First-principles data

cyclo[CH2CH2CH2CH2CHCH] adsorbed on RuSi(110) (CsCl structure) with mixed Ru/Si termination
functional: optB88-vdW//rev-vdW-DF2
remark: the same calculation in rev-vdW-DF2 missed its lab check
adsorption energy, with more negative values meaning stronger binding: -0.92 eV
formation energy relative to CH4(g) and H2(g): 4.29 eV

Si, vacancy-carbon pair (Vac_Si–C_Si), charge +1, C3v symmetry
functional: HSE06 at r2SCAN's lattice
average C–Si bond length (3 bonds of the defect C, 64-site supercell, single k-point): 1.922 Å

Hf0.5Zr0.5O2 with the monoclinic P21/c structure and 6.25% cationic substitution by Ti, clamped to the polar phase's (111) plane at 0% biaxial strain, in its own lowest orientation, one quasi-random Hf15Zr15Ti2O64 cell
functional: r2SCAN+rVV10
remark: not checked against measurements; the monoclinic phase is strongly distorted
mean static dielectric constant at fixed strain: 26.1
εzz(0) at fixed strain, z along the film normal, long axis ≈55° and twofold axis ≈55° from z, z within its acute angle: 22.1
one third of the trace of the optical dielectric tensor: 4.81
lowest eigenvalue of the clamped static dielectric tensor: 16.8
intermediate principal static κ at fixed strain: 24.9
largest eigenvalue of the static dielectric tensor at fixed strain: 36.7

one Sb atom on free-standing monolayer 1H-NbS2 with one S vacancy in the upper face, where it lands from above
functional: rev-vdW-DF2
net Bader charge of Sb: 0.45 e
Hirshfeld atomic spin moment, Sb: 0.00 Bohr magnetons
total magnetic moment: 0 Bohr magnetons
shortest Sb-Nb distance: 2.94 Å

Pca2₁ ZrO2 with 6.25% Ga on cation sites and 3.12% F on anion sites, stress-free, one quasi-random Zr30Ga2O62F2 cell, uniform polarization reversal with the polar and spacer layers swapping roles
functional: r2SCAN
remark: the same calculation in r2SCAN+rVV10 missed its lab check; real films switch at far lower fields
forward intrinsic coercive field (maximum-slope estimate from the switching path): 8.5 MV/cm
intrinsic switching field from the maximum slope of the energy path, backward: 3.0 MV/cm

C-type Y2O3, gold substitutional on yttrium (Au_Y), on the 24d site with 6 O neighbours at a mean 2.28 Å
functional: r2SCAN
remark: the spin is unsure
unpaired-spin count for q = +2: 0.0
unpaired-spin count for q = +1: 1
unpaired-spin count for q = 0: 0.0
unpaired-spin count for q = -2: 0.0

CH3NH(ads) → CH2NH(ads) + H(ads) on the Ru(10-11) surface
functional: rev-vdW-DF2
remark: not checked against measurements
reaction energy E_rxn, non-interacting separate adsorbates: -0.53 eV

monoclinic (P21/c) ZrO2 with Y on 6.25% of the cation sites and Ta on 6.25% of the cation sites, clamped to the polar phase's (001) plane at -2% biaxial strain, in its own lowest orientation, one quasi-random Zr28Y2Ta2O64 cell
functional: PBEsol
remark: not checked against measurements
mean static dielectric constant at fixed strain: 19.9
clamped out-of-plane static dielectric constant with the long axis normal to the film and the 2-fold axis in-plane: 16.6
one third of the trace of the optical dielectric tensor: 5.33
lowest eigenvalue of the clamped static dielectric tensor: 16.4
intermediate principal static κ at fixed strain: 21.0
largest eigenvalue of the static dielectric tensor at fixed strain: 22.1

amorphous InGaZnO4 of low density (5.53 g/cm³), In atom (bonded to 5 O; to 6 O without the defect; 2.30 Å from the defect) at an O vacancy (charge +2; the missing O was bonded to 1 In and 2 Ga; nearest metals In at 2.3 Å, Ga at 2.5 Å, Zn at 2.9 Å, Ga at 3.1 Å and Ga at 3.5 Å)
functional: HSE06 on r2SCAN geometries
remark: such values missed their lab check, which had only other elements; a learned potential made the glass
C_Q(¹¹⁵In): 257 MHz

rutile SnO2 (P42/mnm), Er on Sn's site, charge -1, no free-carrier scattering, averaged over directions
functional: PBEsol (partly with r2SCAN force constants) + T-matrix and Boltzmann transport
remark: the same calculation in r2SCAN missed its lab check on dopants that give free carriers; the defect's scattering is probably a little low
lattice thermal conductivity κL (300 K, 1e17 defects/cm³): 38.4 W/m·K
300 K lattice thermal conductivity at a defect density of 1E18 cm-3: 38.2 W/m·K
κph (T = 300 K, n_def = 1 × 10¹⁹ cm⁻³): 37.0 W/m·K
κph (T = 300 K, N_def = 1 × 10²⁰ cm⁻³): 29.8 W/m·K
300 K lattice thermal conductivity at a defect density of 1E21 cm-3: 15.4 W/m·K

W(110) (clean surface), reaction WOCl4 → WOCl3* + Cl* at a full inhibitor layer of butanethiol (bound by BuSH → C4H9* + S* + ½ H2; 2.7 per nm²), 1.48 nm² cell, gas at 10 Pa
functional: transition-state theory on r2SCAN+rVV10
remark: not checked against measurements; an unconfirmed saddle; each molecule is taken to wait as the bound ion; the inhibitors move aside, over an unknown barrier; the top may be a constrained point on the way into the layer; with estimated vibrations
decadic logarithm of the reverse reaction rate constant, k in s⁻¹, at 400 °C: 1.0

first intermediate in the aqueous cleavage of the Si-N bond of Si(NH2)3-NHSiH3 (a cluster model of silicon nitride) by water (helped by H2PO4⁻), 3 further explicit waters, etchant at 1 mol/L, associative path; at this point: adduct
functional: ωB97M-V/SMD//B3LYP-D4
Si–N(leaving group) Wiberg bond index: 0.75
net atomic charge of the silicon centre from intrinsic atomic orbitals: 1.71 e
intrinsic atomic orbital (IAO) charge of the departing nitrogen: -1.19 e
Si-O WBO (newly formed bond): 0.44

gas-phase dissociative ionization e⁻ + AlH2(nBu) → AlH(nBu)⁺ + H + 2 e⁻
functional: B2GP-PLYP-D3(BJ)//ωB97X-D3(BJ)
remark: not checked against measurements
thermochemical threshold at 0 K: 9.46 eV

natively oxidized Cu (modeled by Cu2O(100), 5.6 μ-OH/nm²) vs amorphous SiO2 (4.1 OH/nm²), initial uptake of HfCl4 with no inhibitor, precursor at 10 Pa
functional: transition-state theory on optB88-vdW//r2SCAN+rVV10 (no better than guessing on published processes)
remark: r2SCAN+rVV10 missed its lab check on sticking probabilities; first steps on ideal surfaces, not a film's selectivity; one patch of a glass that a learned potential made; the slab has a lower form; this approach missed its lab check on selectivity
decades of uptake selectivity, oxidised Cu over SiO2, at 150 °C: 0.0
decades of uptake selectivity, oxidised Cu over SiO2, at 250 °C: 0.0
decades of uptake selectivity, oxidised Cu over SiO2, at 350 °C: 0.0

gaseous MgHCl, name: chlorohydridomagnesium
functional: r2SCAN-D4//ωB97X-D3(BJ)
remark: not checked against measurements
IP_vert: 10.55 eV
adiabatic ionization energy (AIE): 10.26 eV
adiabatic EA: 0.66 eV
first VDE of the corresponding monoanion: 1.28 eV

monoclinic HfO2, cobalt substitutional on hafnium (Co_Hf), charge -1, spin 2, about C1 symmetry
functional: PBEsol on HSE06 geometries
total spin population on the Co atoms: 2.94 electrons
total spin population on the Hf atoms: 0.04 electrons
total spin population on the O atoms: 1.02 electrons

amorphous Al2O3 with 7.2 F per nm², ligand transfer F* + Hhfac → hfac* + HF, which hands hfac to a top Al atom (originally bonded to 2 O and 2 F), 1.11 nm² cell
functional: ωB97M-V//r2SCAN+rVV10
remark: not checked against measurements; one patch of a glass that a learned potential made; the surface is metastable, as it has a lower form
E_ads of the reactant prior to reaction (more negative = stronger binding): -1.39 eV
ΔEr from isolated reactants to desorbed products: -0.38 eV
ΔE_rxn (separated reactants → adsorbed products, before desorption): -0.63 eV
desorption energy of the volatile product: 0.25 eV
energy of the separated products relative to the separated reactants, in the most stable surface configuration found: -0.66 eV

the gas-phase reaction AlH2(NH2) → AlH + NH3
functional: ωB97M(2)//PBE0-D3(BJ)
remark: not checked against measurements
reaction enthalpy at 298 K: 211.6 kJ/mol

wurtzite ZnO (P63mc), P on O's site, charge -1
functional: HSE06
P self-force constant along the softest principal axis: 16.0 eV/Å²
intermediate principal on-site spring constant k_mid of phosphorus: 16.4 eV/Å²
on-site spring constant k_max of phosphorus in the direction of greatest stiffness: 16.4 eV/Å²

the gas-phase reaction CH3NCCH2 → CH2CN + CH3
functional: rev-vdW-DF2//PBE0-D3(BJ)
reaction enthalpy at 298 K: 237.3 kJ/mol

wurtzite-structure AlN containing 8.33 at.% calcium and 8.33 at.% silicon relative to total cations, (0001) film at -1% biaxial strain, one quasi-random Al40Ca4Si4N48 cell
functional: LDA
remark: the same calculation in r2SCAN+rVV10 missed its lab check
kt²: 6.4 %

gas-phase reaction Cu(hfac)2 → Cu(hfac) + hfac, hfac: hexafluoroacetylacetonate
functional: a collision-limit estimate on ωB97M-V//PBE0-D3(BJ) with Lindemann falloff
remark: not checked against measurements
upper bound on the rate constant as log10(k/s⁻¹), 300 °C, 100 Pa N2: -6.3

gas-phase reaction ZnH(iBu) → ZnH + iBu
functional: r2SCAN-D4//PBE0-D3(BJ)
remark: the same calculation in ωB97M-V missed its lab check
bond-breaking enthalpy at 298 K: 268.6 kJ/mol

4H-SiC, silicon vacancy defect (Vac_Si), 4H polytype, charge -2, spin 1, on the quasi-cubic site of Si, about Cs symmetry, nucleus: Si with 4 C at 1.82 to 1.90 Å, 3.69 Å from the atom with the most spin, mean of 2 alike
functional: PBEsol on HSE06 geometries
remark: not fully relaxed
N↑ − N↓ in the atom's Voronoi cell: 0.012 electrons